the Au₅Cu₆Zn(001) surface (Immm) (17.7-Å-thick slab) was studied in r2SCAN (remark: doubtful), where its electronic DOS in a window of about ±0.2 eV centered on the Fermi energy equals 0.304 states/eV per atom.
FeCo₄Pd₅ (Pmmm) was studied in PET-OMat-S (machine-learned potential), where its Debye temperature derived from elastic moduli equals 380.5 K.
Within PBEsol, the Mn₃Ni(101̄0) surface (P6₃/mmc) (4.3-Å-thick slab) is found to have an electronic DOS in a window of about ±0.2 eV centered on the Fermi energy of 1.207 states/eV per atom.
the W₆Mo(001) surface (Fmmm) (15.6-Å-thick slab) was studied in PBEsol, where its surface energy γ equals 3.58 J m-2.
A neutral magnesium-on-silicon antisite defect in a sheet of MgSnSi₂O₆ (supercell size: 30 atoms) was studied in HSE06 (remark: doubtful), where its E_vac − E_VBM equals 4.57 eV.
A sheet of As2S2Se (P21/c) (1 layer) was studied in r2SCAN+D3(BJ), where its electron band mass equals 0.74 m₀.
Within PBEsol, a neutral tin vacancy (site 1 of 4) in Sn₄GeSi₉ (Cm) (supercell size: 42 atoms) (remark: doubtful: it relaxed to a cell whose proportions differ from the given one's by over 8%) is found to have an electronic DOS in a window of about ±0.4 eV centered on the Fermi energy of 0.168 states/eV per atom.
A neutral titanium vacancy (next to 8 Ti) in Ti₃Ag₂ (I4/mmm) (supercell size: 25 atoms, chemical potential limit: Ag-rich) was studied in HSE06 (remark: doubtful: it includes the strain energy of another functional's geometry), where its formation energy equals 1.75 eV.
Within PBEsol+DMFT, a neutral nickel vacancy (site 2 of 3) in Fe₄PtNi₃ (P4/mmm) (supercell size: 32 atoms) is found to have a largest lasting magnetic moment of any d shell in the paramagnetic regime of 2.435 Bohr magnetons and a maximum short-time (τ = 0) d-shell moment of 2.708 Bohr magnetons.
Zn₃SSeTe (Imm2) was studied in OFR2, where its calculated bandgap equals 1.19 eV.
A substitutional antimony impurity at the silicon site (site 2 of 3) in SnGe₁₂Si₃ (P3m1) (sublattice concentration 1/9) was studied in SOGGA11 (remark: doubtful: it includes the strain energy of another functional's geometry), where its substitution energy E_sub equals 0.70 eV.
Within BLYP, alpha-CuInSe₂ (remark: doubtful: it includes the strain energy of another functional's geometry) is found to have an enthalpy of formation of -0.46 eV/atom. When CuInSe2 (I-42d) is measured, the formation enthalpy is -200 kJ/mol.
A neutral hafnium-on-gallium antisite defect (site 3 of 3) in HfGa₂ (Cmmm) (supercell size: 36 atoms, chemical potential limit: Hf-rich) was studied in MACE-MPA-0 (machine-learned potential), where its formation energy equals 0.15 eV.
A substitutional nickel impurity at the platinum site (14-fold site) in Mg₄Pt₃ (R3̄m) (sublattice concentration 1/12) was studied in PBEsol, where its electronic DOS in a window of about ±0.4 eV centered on the Fermi energy equals 0.342 states/eV per atom.
Within r2SCAN+SOC, PtGe2 (Fm-3m) is found to have an electronic DOS in a window of about ±0.2 eV centered on the Fermi energy of 0.361 states/eV per atom and an average electron speed at the Fermi level of 7.254 10⁵ m/s.
A neutral zirconium vacancy (3-fold site) in Zr₃C₂Sn (P6₃/mmc) (36-atom supercell, referenced to the pure elements) was studied in PBEsol, where its formation energy equals 5.34 eV.
A neutral arsenic vacancy (site 5 of 6) in In₆GaNAs₆ (P1) (42-atom supercell, referenced to the pure elements) was studied in r2SCAN (remark: doubtful: it includes the strain energy of another functional's geometry), where its formation energy equals 1.79 eV.
A neutral yttrium vacancy in MgY₃Sc₃Se₈ (R3̄m) (30-atom supercell, referenced to the pure elements) was studied in r2SCAN+D3(BJ)-ATM, where its formation energy equals 1.86 eV.
An isolated sheet of As₂Se₃ (P3̄m1) (N = 2 layers) was studied in PBEsol+D3(BJ), where its calculated minimum direct band gap equals 0.805 eV. Experimentally, bulk As2Se3 (phase not stated) has a smallest direct gap of 2.0 eV (single crystal, 300 K, optical absorption).
A neutral rhodium-on-copper antisite defect (site 2 of 3) in Rh₃Cu₅ (R3̄m) (supercell size: 32 atoms) was studied in HSE06, where its electronic DOS in a window of about ±0.4 eV centered on the Fermi energy equals 0.634 states/eV per atom.
Within PBEsol, a neutral palladium vacancy in PdMoP₂ (P6₃/mmc) (32-atom supercell, referenced to the pure elements) is found to have a formation energy of 1.22 eV.
A (112̄0) thin film of Ta₄SnC₂P (thickness t ≈ 8 Å (ordered-cell indices), Si substitution at the outermost Sn sites) was studied in PBEsol, where its electronic DOS in a window of about ±0.2 eV centered on the Fermi energy equals 0.614 states/eV per atom.
Within BLYP, CaMg₅Se₆ (P31m) is found to have an electron band mass of 0.22 m₀.
C substituting for N (next to 4 In) in In4AlN3P2 (R3m) (11.1% C) was studied in r2SCAN, where its lattice constant a equals 3.660 Å, its c-axis lattice parameter equals 46.94 Å, its mean dopant–neighbour distance over the 4 closest atoms equals 2.184 Å and its ΔV_atom/V_atom equals 0.344 %.